DFT results

- RbMg2GaF6 in R3m: r2SCAN energy relative to competing phases 112 meV per atom
- Sb2I3Cl3 in R3: r2SCAN+rVV10 energy relative to competing phases 44 meV per atom
- TlIrI6 in R-3: rev-vdW-DF2 energy relative to competing phases 122 meV per atom, density of states at the Fermi energy 1.32 per eV per atom
- CaPbTi2O6 in Amm2: r2SCAN energy relative to competing phases 13 meV per atom
- HfTiN2 in I41/amd: r2SCAN energy relative to competing phases 39 meV per atom, density of states at the Fermi energy 0.38 per eV per atom
- LuHfPb in P4/nmm: r2SCAN energy relative to competing phases 8 meV per atom
- Li8B18O in C2/m: r2SCAN energy relative to competing phases 9 meV per atom
- antimony telluride in R3m: rev-vdW-DF2 energy relative to competing phases 11 meV per atom